Simulation summary

Within TASK, W4C3 (space group I4/mmm) is found to have a DOS within ~0.4 eV of E_F of 0.365 states/eV per atom.

Within DFT-HSE06, the (1 0 0) face of monoclinic CoVO4 (space group C2/m) (film 11.0 angstroms in thickness) is found to have an electron affinity (EA) of 6.58 eV.